{"formula": "reaction Rh(EtCp)(chd)* + O* → Rh(cyclo[C(CHCH3)CHCHCHCH])(chd)* + OH* on Rh(211)", "case": "chd: 1,3-cyclohexadiene", "xc": "RPBE//rev-vdW-DF2", "activation barrier from the separately adsorbed reactants [eV]": 2.07}
{"formula": "gaseous SiCl3(OSiMe3)⁺", "case": "doublet, cation of: trichloro(trimethylsiloxy)silane", "xc": "ωB97X-D3(BJ)", "zero-point energy [eV]": 3.267}
{"formula": "PCl3 on clean NiAl(110)", "case": "intact molecule, surface coverage 1.08 nm^-2", "xc": "r2SCAN+rVV10", "remark": "at best metastable, as a reacted form is lower in r2SCAN+rVV10", "shortest bond from adsorbate P to surface Ni [Å]": 2.10, "largest change in P-Cl bond length on adsorption [Å]": 0.026}
{"formula": "bare Cu(111) substrate", "case": "ordered monolayer of the thiol C18H38S (R-SH → RS* + ½ H2, R = octadecyl), 3.64 molecules per square nanometre, with 1 in the computational cell", "xc": "r2SCAN+rVV10 on rev-vdW-DF2 geometries", "remark": "not checked against measurements", "work function of the uncoated surface [eV]": 4.95}
{"formula": "amorphous In-Ga-O with In:Ga = 2:1", "case": "O atom (bonded to 2 In and 2 Ga; 3.40 Å from the defect) at an O vacancy holding one H (charge +1; as H on metal; the missing O was bonded to 2 In and 1 Ga; nearest metals Ga at 1.9 Å, In at 2.0 Å, In at 2.1 Å, Ga at 3.4 Å and In at 3.6 Å)", "xc": "LAK on r2SCAN geometries", "remark": "such values missed their lab check; a learned potential made the glass", "quadrupole coupling C_Q of ¹⁷O [MHz]": -2.61}
{"formula": "isolated Al adatom on Al(111) with 0.25 ML of Zn substituted into the surface layer", "xc": "transition-state theory on RPBE with r2SCAN+rVV10's prefactor", "remark": "not checked against measurements; a lower route may have been missed; the added element's arrangement is assumed", "rate per path of hopping in the easiest direction (25 °C) [s⁻¹]": 6.4e+09, "rate per path of hopping in the easiest direction (100 °C) [s⁻¹]": 2.3e+10, "rate per path of hopping in the easiest direction (250 °C) [s⁻¹]": 9.9e+10}
{"formula": "hydroxylated (010) surface of β-Ga2O3 with terminal and bridging OH densities of 5.8 and 5.8 nm⁻², respectively", "case": "reaction O-GaMe2* + N2O → O-GaMe(OMe)* + N2 (oxidant's insertion; following O-H* + GaMe3 → O-GaMe2* + CH4; the grafted Ga is bonded to one O and one OH of the surface), slab model with a 1.37 nm² lateral cell", "xc": "r2SCAN+rVV10", "remark": "not checked against measurements", "activation barrier (from the adsorbed state) [eV]": 2.15, "transition-state energy (relative to the separated reactants) [eV]": 1.74, "reverse barrier (from the adsorbed products) [eV]": 4.78, "overall barrier (largest rise from any state to a later one, desorption included) [eV]": 2.15}
{"formula": "bare anatase TiO2(101)", "case": "ordered monolayer of the alcohol C8H18O (R-OH → RO* + H*, R = octyl, H* on a surface anion), 5.17 molecules per nm², 2 per cell", "xc": "rev-vdW-DF2", "remark": "not checked against measurements; protons moved, so the layer isn't quite the equation's product", "reaction energy per molecule (from the uncoated surface and the gas, negative if favourable) [eV]": -1.54, "reaction energy per area (from the uncoated surface and the gas, negative if favourable) [eV/nm²]": -8.0}
{"formula": "N_O defect in amorphous InGaZnO4", "case": "½N2 and ½O2 reservoirs, electron chemical potential at the CBM, O site with Ga/Zn/In bonds of 1.84/1.96/2.19 Å in the defect-free cell", "xc": "DD-PBE0", "remark": "a learned potential made the glass; not checked against measurements, and a related check on crystals missed; one site in one model; includes a lasting rearrangement of the glass", "formation energy (charge +1) [eV]": 6.13, "formation energy (charge -1) [eV]": 3.66}
{"formula": "amorphous SiO2 with one OH group per six Si atoms (Si36O75H6 model)", "case": "reaction Si-O + NH3 → Si-NH2 + H-O of one molecule with one Si-O bond, for one representative 1.61 Å Si–O bond, attacked Si coordinated by 4 O, leaving O by 2 Si, Si–O–Si angle 134°", "xc": "rev-vdW-DF2 on r2SCAN+rVV10 geometries", "remark": "not checked against measurements; the glass is a bond-switching model", "energy of the molecule beside the bond before it reacts (relative to the free gas and the empty glass) [eV]": -0.33}
{"formula": "gas-phase dissociation Hf(vinyl)(OMe)3⁺ → Hf(OMe)3 + C2H3⁺", "xc": "ωB97M-V//ωB97X-D3(BJ)", "remark": "not checked against measurements", "dissociation energy at 0 K [eV]": 4.02}
{"formula": "Ag", "sg": "Fm-3m", "case": "off-center O on Ag's site", "xc": "DFT (r2SCAN)", "relaxation volume (216-site supercell) [Å³]": -2.8, "distance from the defect atom to the nearest Ag atom [Å]": 2.30, "displacement of the O defect atom from the center of its site [Å]": 1.05, "Bader charge of the O defect atom [e]": -0.98}
{"formula": "reaction Al(acac)Cl2* → AlCl2* + acac* on Al-terminated θ-CuAl2(001)", "case": "acac: acetylacetonate", "xc": "optB88-vdW//rev-vdW-DF2", "remark": "this method puts whole depositions too far uphill; an adsorbate has partly split; the surface itself rearranges", "reaction energy (each species adsorbed separately) [eV]": 0.29}
{"formula": "amorphous In-Ga-Zn oxide (In:Ga:Zn = 1:1:4)", "case": "O atom (bonded to 1 Ga and 3 Zn; 3.96 Å from the defect) at an O vacancy holding one H (charge -1; as H on metal; the missing O was bonded to 1 In, 1 Ga and 2 Zn; nearest metals Zn at 1.6 Å, In at 1.6 Å, Zn at 2.1 Å, Zn at 2.4 Å and Ga at 2.9 Å)", "xc": "DFT (r2SCAN)", "remark": "not checked against measurements; a learned potential made the glass; it may ionize in a larger cell; metals trap two of the electrons, and in HSE06 such forms are almost never as stable as charge +1; without the cell's charged background, about 0.2 eV higher per unit of positive charge; with the core hole its sign may differ", "initial-state O 1s binding-energy shift (relative to its element's mean in the defect-free film) [eV]": 0.67, "initial-state O 1s binding-energy shift (relative to the same atom without the defect) [eV]": 0.00}
{"formula": "a-InGaZnO (In:Ga:Zn = 2:1:2)", "case": "O atom (bonded to 1 In, 1 Ga and 2 Zn at 1.85 to 2.38 Å), pristine, quenched model 1", "xc": "LAK on r2SCAN geometries", "remark": "such values missed their lab check; a learned potential made the glass", "quadrupole coupling C_Q of ¹⁷O [MHz]": 2.49}
{"formula": "surface decomposition of Ni(CH2CHCH2)* to Ni(CH2CHCH)* + H* on the Si termination of NiSi2(111)", "xc": "harmonic transition-state theory on r2SCAN+rVV10//rev-vdW-DF2", "remark": "the same calculation in rev-vdW-DF2 missed its lab check on barriers; the barrier may be too low, as DFT didn't follow the whole path", "log10 of the forward rate constant in s⁻¹ (200 °C)": -7.0, "log10 of the forward rate constant in s⁻¹ (300 °C)": -3.5, "log10 of the forward rate constant in s⁻¹ (400 °C)": -1.0, "log10 of the backward rate constant in s⁻¹ (300 °C, per site at unit coverages)": 3.5}
{"formula": "a-InGaZnO (In:Ga:Zn = 2:1:3)", "case": "O atom (of those within 4 Å) whose 1s level changes most at an O vacancy holding one H (charge -1; with two electrons trapped on metals)", "xc": "HSE06 on r2SCAN geometries", "remark": "such values missed their lab check; a learned potential made the glass; some sites may ionize in a larger cell; some sites include a lasting rearrangement of the glass; most sites are probably less stable than at charge +1", "size of the quadrupole coupling C_Q of ¹⁷O (mean over 6 sites) [MHz]": 3.74, "size of the quadrupole coupling C_Q of ¹⁷O (lowest of 6 sites) [MHz]": 2.30, "size of the quadrupole coupling C_Q of ¹⁷O (highest of 6 sites) [MHz]": 5.26, "scatter (1σ) of the size of the quadrupole coupling C_Q of ¹⁷O (over 6 sites) [MHz]": 1.20}
{"formula": "clean W(110) + 7.1 F/nm²", "case": "recoil ejection of F from the surface, momentum imparted along the outward normal to the topmost atom, F, held to the surface by 2 F-W bonds, 0.85 nm² surface cell at 0 K", "xc": "r2SCAN+rVV10 on r2SCAN geometries", "remark": "the same calculation in r2SCAN missed its lab check on differences between elements' cohesive energies", "frozen-atom removal energy (to take neutral F far away with every atom frozen) [eV]": 5.36}
{"formula": "gaseous MoCl3Br2", "case": "name: dibromotrichloromolybdenum", "xc": "CCSD(T)//ωB97X-D3(BJ)", "remark": "not checked against measurements; a ground state's spin is unsure", "adiabatic ionization energy [eV]": 8.97}
{"formula": "CH3CH2CH3(ads) on the mixed Sc–Si termination of ScSi(010) (unit cell edges c < a < b)", "xc": "optB88-vdW//rev-vdW-DF2", "remark": "the same calculation in rev-vdW-DF2 missed its lab check on binding energies; the program warned about an electronic state", "harmonic free energy of adsorption at 10 Pa (200 °C) [eV]": 0.62, "harmonic free energy of adsorption at 10 Pa (300 °C) [eV]": 0.85, "harmonic free energy of adsorption at 10 Pa (400 °C) [eV]": 1.09}
{"formula": "gas-phase reaction GeMe3(SiCl3) → GeMe3 + SiCl3", "xc": "ωB97M(2)//PBE0-D3(BJ)", "bond dissociation enthalpy at 298 K [kJ/mol]": 331.0}
{"formula": "the gas-phase ion-pair formation e⁻ + MgCl(OEt) → Mg(OEt)⁺ + Cl⁻ + e⁻", "xc": "B2GP-PLYP-D3(BJ)//ωB97X-D3(BJ)", "remark": "not checked against measurements", "thermochemical threshold energy at 0 K [eV]": 8.52}
{"formula": "freestanding (010)-oriented HfO2 thin film 7 cation layers thick, cut from the ferroelectric orthorhombic Pca2_1 phase", "case": "polar along c, both faces bare", "xc": "r2SCAN+rVV10", "remark": "not checked against measurements", "mean bond length of O bound to 2 cations (at the face with the higher vacuum level) [Å]": 1.98, "mean Bader charge of O bound to 2 cations (at the face with the higher vacuum level) [e]": -1.23, "mean bond length of O bound to 4 cations (at the face with the higher vacuum level) [Å]": 2.21, "mean Bader charge of O bound to 4 cations (at the face with the higher vacuum level) [e]": -1.36}
{"formula": "zinc-blende Ge0.5Si0.5", "case": "interstitial Ni", "xc": "r2SCAN with HSE06 band edges", "remark": "a lower state may be missing; a further charge may be stable", "only stable charge [e]": 0.00}